First-principles data

Measurements on SrGeO3 (triclinic, P-1) find a density of 4.47 g/cm³ (direct density measurement). SrGeO3 (P2_12_12_1, orthorhombic) was studied in PBE, where its mass per unit volume equals 4.43 g cm⁻³, its E_compound − E_competing phases equals 37 meV atom⁻¹ and its E_coh equals 5.21 eV per atom.
Within r²SCAN+U, NiMgGeO4 (Imma, orthorhombic) is found to have a mass per unit volume of 5.05 g cm⁻³.
ZrCI (C2/m) was studied in r²SCAN+rVV10, where its mass per unit volume equals 6.00 g cm⁻³, its E_compound − E_competing phases equals 139 meV atom⁻¹, its E_coh equals 5.87 eV per atom and its total DOS at the Fermi energy equals 0.25 per eV per atom.
In the lab, TbB4 (P4/mbm) shows a density of 6.576 g/cm³ (X-ray density). TbB4 (P4/mbm, tetragonal) was studied in PBE, where its mass per unit volume equals 6.57 g cm⁻³, its E_compound − E_competing phases equals -112 meV atom⁻¹ and its total DOS at the Fermi energy equals 0.10 per eV per atom.
Within r2SCAN, Fe3Co6Ge3O16 (C2, monoclinic) is found to have a mass per unit volume of 5.74 g cm⁻³, an E_compound − E_competing phases of 9 meV atom⁻¹ and an E_coh of 5.05 eV per atom.
Within r2SCAN, CdNiSb2 (P-3m1, trigonal) (no spin) is found to have a mass per unit volume of 7.81 g cm⁻³, an E_coh of 2.80 eV per atom and a total DOS at the Fermi energy of 0.40 per eV per atom.
Sr2Pb (Pnma) was studied in r2SCAN, where its mass per unit volume equals 5.41 g cm⁻³, its E_compound − E_competing phases equals -77 meV atom⁻¹ and its E_coh equals 2.85 eV per atom.
Within r2SCAN, UNi2Be3 (P6/mmm) is found to have a mass per unit volume of 8.72 g cm⁻³, an E_compound − E_competing phases of 134 meV atom⁻¹, an E_coh of 4.56 eV per atom and a total DOS at the Fermi energy of 0.84 per eV per atom.